CdTlRbS₃ (#9)
functional: r2SCAN+rVV10
mass per unit volume: 4.83 g cm⁻³
energy above the convex hull of competing phases: -6 meV atom⁻¹
E_coh per atom: 3.09 eV/atom

Sn₂Ru (#64)
functional: r2SCAN
mass per unit volume: 9.01 g cm⁻³
energy above the convex hull of competing phases: 115 meV atom⁻¹
E_coh per atom: 4.32 eV/atom
density of states at the Fermi energy: 0.13 per eV per atom

pyrochlore Zr₂Sm₂O₇
functional: r2SCAN
mass per unit volume: 6.60 g cm⁻³
expt.: density = 6490 kg/m³

Ta₂ThCaO₈ (#5)
functional: r2SCAN
mass per unit volume: 8.13 g cm⁻³
energy above the convex hull of competing phases: 29 meV atom⁻¹
E_coh per atom: 7.38 eV/atom

B-Ta₂O₅ (#15), no spin
functional: r2SCAN+U
mass per unit volume: 8.75 g cm⁻³
expt.: Ta2O5 (rhombic): density = 8.2 g/cm³

Cr2Te2Se (P63/mmc)
functional: r2SCAN+rVV10
mass per unit volume: 6.15 g cm⁻³
energy above the convex hull of competing phases: 20 meV atom⁻¹
E_coh per atom: 3.58 eV/atom

MgK₂H₂F₂ (#139)
functional: r2SCAN
mass per unit volume: 2.33 g cm⁻³
E_coh per atom: 3.26 eV/atom

AgPt₂Ba₂ (#71)
functional: r2SCAN
mass per unit volume: 9.74 g cm⁻³
energy above the convex hull of competing phases: 30 meV atom⁻¹
E_coh per atom: 4.34 eV/atom
density of states at the Fermi energy: 0.32 per eV per atom

MoSnO₄ (#198)
functional: r2SCAN
mass per unit volume: 4.71 g cm⁻³
energy above the convex hull of competing phases: 98 meV atom⁻¹
E_coh per atom: 5.27 eV/atom

Al₄Be₂Ni (#63)
functional: PBEsol
mass per unit volume: 3.47 g cm⁻³
energy above the convex hull of competing phases: 108 meV atom⁻¹
density of states at the Fermi energy: 0.27 per eV per atom

Al₆PbP₆Te₂S₂₄ (#1)
functional: r2SCAN+rVV10
mass per unit volume: 2.62 g cm⁻³
energy above the convex hull of competing phases: 51 meV atom⁻¹
E_coh per atom: 3.84 eV/atom

TaTiAlO₆ (#102)
functional: r2SCAN
mass per unit volume: 6.29 g cm⁻³
energy above the convex hull of competing phases: 25 meV atom⁻¹
E_coh per atom: 6.92 eV/atom

CdCs₂GeTe₄ (#29)
functional: r2SCAN+rVV10
mass per unit volume: 5.01 g cm⁻³
energy above the convex hull of competing phases: 25 meV atom⁻¹
E_coh per atom: 2.85 eV/atom

TlTaO3 (Pm-3m)
functional: PBEsol
mass per unit volume: 10.97 g cm⁻³
energy above the convex hull of competing phases: 77 meV atom⁻¹

stibnite Sb₂S₃ (#62)
functional: r2SCAN+rVV10
mass per unit volume: 4.56 g cm⁻³
energy above the convex hull of competing phases: -68 meV atom⁻¹
E_coh per atom: 3.28 eV/atom
expt.: density = 4.6 g/cm³ (293 K), cohesive energy = 3.12 eV per atom (heats of formation)

Ti₅B₄C₃ (#164)
functional: r2SCAN
mass per unit volume: 4.72 g cm⁻³
energy above the convex hull of competing phases: 13 meV atom⁻¹
E_coh per atom: 6.95 eV/atom
density of states at the Fermi energy: 0.14 per eV per atom

GaRhRuZr (#216)
functional: revTPSS
mass per unit volume: 9.98 g cm⁻³
density of states at the Fermi energy: 0.07 per eV per atom

Nb₄Zr₂Hf₂AgBa₄Rb₃O₂₄ (#35)
functional: r2SCAN
mass per unit volume: 6.60 g cm⁻³
energy above the convex hull of competing phases: 23 meV atom⁻¹
E_coh per atom: 6.38 eV/atom

MoHfTeSe₃ (#164)
functional: rev-vdW-DF2
mass per unit volume: 7.45 g cm⁻³
energy above the convex hull of competing phases: 60 meV atom⁻¹
density of states at the Fermi energy: 0.11 per eV per atom

InPbSeI (#11)
functional: r2SCAN+rVV10
mass per unit volume: 6.74 g cm⁻³
energy above the convex hull of competing phases: 33 meV atom⁻¹
E_coh per atom: 3.03 eV/atom

Zn₂CuAs₂O₆ (#55)
functional: r2SCAN+U
mass per unit volume: 4.26 g cm⁻³
energy above the convex hull of competing phases: 19 meV atom⁻¹

TiGa₂O₅ (#62)
functional: r2SCAN
mass per unit volume: 4.97 g cm⁻³
energy above the convex hull of competing phases: 84 meV atom⁻¹
E_coh per atom: 5.54 eV/atom

WVCsO₆ (#9)
functional: r2SCAN
mass per unit volume: 5.84 g cm⁻³
energy above the convex hull of competing phases: -4 meV atom⁻¹
E_coh per atom: 5.83 eV/atom

Bi₃In₄Sb (#225)
functional: r2SCAN+rVV10
mass per unit volume: 7.30 g cm⁻³
energy above the convex hull of competing phases: 93 meV atom⁻¹
E_coh per atom: 2.61 eV/atom
density of states at the Fermi energy: 0.16 per eV per atom

GeS₂ (#122)
functional: r2SCAN
mass per unit volume: 3.13 g cm⁻³
energy above the convex hull of competing phases: 7 meV atom⁻¹
E_coh per atom: 3.66 eV/atom
expt.: GeS2 (phase not stated): density = 2.94 g/cm³ (287 K), cohesive energy = 3.63 eV per atom (heats of formation)

La₂TlI₂ (#164)
functional: r2SCAN+rVV10
mass per unit volume: 6.25 g cm⁻³
energy above the convex hull of competing phases: 35 meV atom⁻¹
E_coh per atom: 3.93 eV/atom
density of states at the Fermi energy: 0.47 per eV per atom

ReRu2Al3Ge2 (P4mm)
functional: r2SCAN
mass per unit volume: 9.19 g cm⁻³
energy above the convex hull of competing phases: 24 meV atom⁻¹
E_coh per atom: 5.30 eV/atom
density of states at the Fermi energy: 0.11 per eV per atom

SnIn₃O₆ (#148)
functional: r2SCAN
mass per unit volume: 6.88 g cm⁻³
energy above the convex hull of competing phases: 107 meV atom⁻¹
E_coh per atom: 4.45 eV/atom
density of states at the Fermi energy: 0.09 per eV per atom